First-principles data

O vacancy in an Ru(0001)–a-SiO2–Ru(0001) sandwich containing 1.1 surplus O atoms per nm², 2.0 Å from the electrode's outer plane at interface 1, at a site bonded to 1 Ru + 1 Si, 10.5×10¹³ per cm² by r2SCAN (remark: one site in one model; not checked against measurements) -> E_f at the electrode's EF (O2 molecule reference) 3.68 eV, energy to transfer this site's O into an inner interstitial site of the electrode (negative if energetically favourable) 4.63 eV, ΔE_seg of O from this site to the nearer interface (negative = favourable) 0.47 eV
clean Ru(0001), reaction [C2H3O2]* + AlMe3 → Me* + [C2H3O2]AlMe2* (AlMe3 = trimethylaluminium) at a full inhibitor layer of acetic acid (bound by AcOH → C2H3O2* + ½ H2; 7.6 per nm²), 1.57 nm² cell by rev-vdW-DF2//r²SCAN+rVV10 (remark: not checked against measurements) -> ETS − E(separated reactants) 1.10 eV, reaction barrier from the adsorbed state 1.72 eV
amorphous Si40C44H60 (SiC:H, [H] = 42 at.%), reaction Si-Si + NH3 → Si-NH2 + H-Si of one molecule with one Si-Si bond, at one 2.31 Å bond picked as typical, with the attacked Si bonded to 1 H, 2 C and 1 Si, and the leaving Si to 2 C and 2 Si at angles of 103°, 113° and 114° to the bond by transition-state theory on r²SCAN+rVV10 (remark: not checked against measurements; the glass is a bond-switching model; other bonds change too; no tunnelling or back reaction) -> lg A at 900 °C (prefactor A in s⁻¹, incl. ZPVE contribution) 12.5
parallel bilayer of WSi2N4 midway between AbBcBbA BcCaCcB and AbBcBbA CaAbAaC stacking, sites lettered from the bottom, anions in capitals, doped by two symmetric gates, carriers at 300 K, atoms held fixed by rev-vdW-DF2 (remark: not checked against measurements) -> electronic free energy relative to AbBcBbA BcCaCcB stacking with 3×10¹³ electrons per cm² 11.61 meV per unit cell
gaseous C2F2, name: difluoroacetylene by ωB97M-V//ωB97X-D3(BJ) -> C 2p contribution to the orbital occupied by the extra electron at the optimized anion geometry 56 %, C 2s contribution to the orbital occupied by the extra electron at the optimized anion geometry 21 %, F 2p contribution to the orbital occupied by the extra electron at the optimized anion geometry 11 %, proportion of the added electron's orbital lying outside the occupied shells of the free atoms at the optimized anion geometry 12 %, rms radius of the added electron's orbital at the anion equilibrium geometry 1.6 Å
isolated neutral Ar–Fe atom pair, lowest electronic state found, classical scattering by the repulsive part of the potential, by centre-of-mass energy by scalar-relativistic PBE0 (remark: not checked against measurements) -> momentum-transport cross section for collisions at 100 eV 3.11 Å², momentum-transport cross section for collisions at 300 eV 1.81 Å², momentum-transport cross section for collisions at 1000 eV 0.949 Å², momentum-transport cross section for collisions at 3000 eV 0.448 Å²
gaseous hexane, C atom (bonded to 2 H and 2 C; the higher in binding energy of 2 such; one of 2 alike), isolated molecule by HSE06 ΔSCF on r²SCAN+rVV10 geometries -> carbon 1s ionisation energy referred to the vacuum level and calibrated against one measured line 290.43 eV, C 1s binding energy shift relative to C bonded to 4 H in gas-phase CH4 -0.41 eV
O absorbed interstitially just under the (100) surface of Cu, 1.7 O atoms/nm², most stable site up to 2.15 Å deep by RPBE on rescaled rev-vdW-DF2 geometries (remark: the same calculation in rev-vdW-DF2 missed its lab check on pure metals) -> energy of absorption of oxygen with respect to gaseous H2O minus H2 (negative when exothermic) 3.00 eV, ΔE vs. O(ads) 2.33 eV
C2H2 on an amorphous SiO2 film surface with [OH] = 4.1 nm⁻², coverage 0.69 per nm², intact by RPBE-D3//r²SCAN+rVV10 (remark: the same calculation in r2SCAN+rVV10 missed its lab check; one small patch, and a learned potential made the glass; the surface is metastable, as it has a lower form; at best metastable, as a reacted form is lower in r2SCAN+rVV10) -> adsorption energy (negative if bound) -0.46 eV
Al2Y (space group Fd-3m), r2SCAN structure by r2SCAN -> ρλ at constant λ 17.5 ×10⁻¹⁶ Ω m²
isolated neutral Sc–Ag atom pair, lowest electronic state found, relative to the separate atoms by scalar-relativistic CCSD(T) (remark: not checked against measurements) -> V(r = 2.2 Å) -0.286 eV, V(r = 2.4 Å) -0.933 eV
isolated neutral N–Kr atom pair, lowest electronic state found, spin-unrestricted by scalar-relativistic Hartree-Fock (remark: unlike r2SCAN's) -> net unpaired electron count at an internuclear distance of 0.3 Å 3, net unpaired electron count at an internuclear distance of 0.35 Å 3